First-principles data

Li2SrCaI6 (R3, no. 146); r2SCAN+rVV10; formation enthalpy: -1.66 eV atom⁻¹
CsCeCo2Br8 (R-3); r2SCAN+U+rVV10; formation enthalpy: -1.37 eV atom⁻¹
CsCo(SeO4)2 (P-1, no. 2); hybrid DFT (HSE06); theoretical Eg^dir: 2.90 eV
Pd4Cu3Al (I4/mmm); DFT (r2SCAN); DOS(EF): 0.24 per eV per atom